Computed values

Task: estimate the MACE-MPA-0 (machine-learned potential) result for ScCuCr<sub>2</sub>S<sub>4</sub> (P4/mmm) (at 5 GPa).
Answer: cell volume per atom 15.7 A^3/atom

Q: What does MACE-MPA-0 (machine-learned potential) give for Ni<sub>2</sub>AlSb (P4mm) ((100) in-plane biaxial strain of -3%)?
A: The E<sub>strained</sub> − E<sub>unstrained</sub> is 9.223 meV per atom and the mean in-plane stress (negative in compression) is -3.744 GPa.

Q: What does PET-OMat-S (machine-learned potential) give for AlBP<sub>2</sub> (Pmma) (remark: doubtful: it includes the strain energy of another functional's geometry)?
A: The formation energy per atom is 0.15 eV per atom.

Task: estimate the PBE result for BaSrHf2O6 (P4/mmm) (5 GPa).
Answer: electron band mass 0.48 m₀